Calculated properties

* reaction Al(N(CH3)2)I2* → Al(N(CH3)2)I* + I* on Al-terminated D023-ZrAl3(110): optB88-vdW//rev-vdW-DF2 (remark: this method puts whole depositions too far uphill) reaction energy (each species adsorbed separately) -0.26 eV
* monoclinic zirconia, complex of La substituting for Zr and La substituting for Zr, charge -1, spin 1/2, about C1 symmetry, nucleus: Zr with 7 O at 2.05 to 2.27 Å, 2.18 Å from the atom with the most spin: PBEsol on HSE06 geometries (remark: this charge is never the stable one; the isotropic part is numerically unsure by about 3 MHz; the isotropic part lacks core polarization) isotropic ⁹¹Zr hyperfine coupling a 7.85 MHz
* a-In-Zn-O (cation ratio In:Zn = 5:1), In atom (neighbours O at 2.12, 2.18, 2.19, 2.26, 2.31 and 2.46 Å; nearest metal In at 3.40 Å; 4.68 Å from the defect) at an O vacancy with one H 2.6 Å away (charge 0; as H on metal; the missing O was bonded to 3 In; the metals nearest to the vacant site are In at 2.0 Å, In at 2.1 Å, In at 2.3 Å, Zn at 3.3 Å and Zn at 3.3 Å): LAK on r²SCAN geometries (remark: not checked against measurements; a learned potential made the glass; it may ionize in a larger cell; the isotropic part lacks core polarization; this form is never the stable one in HSE06) isotropic ¹¹⁵In hyperfine coupling 74.0 MHz, principal ¹¹⁵In hyperfine value (smallest in size) 73.0 MHz, principal ¹¹⁵In hyperfine value (middle in size) 73.0 MHz, principal ¹¹⁵In hyperfine value (largest in size) 76.0 MHz
* ferroelectric lithium tantalate in #161, vanadium substituting for Ta, Δμ<sub>i</sub> = 0 for all elements, relative to the elemental phases: HSE06 (remark: a hybrid suits this metal reservoir poorly; not checked against measurements) formation energy with Fermi level at valence band top (charge -1) 5.61 eV, formation energy with Fermi level at valence band top (charge -2) 9.06 eV, formation energy with Fermi level at valence band top (charge -3) 13.87 eV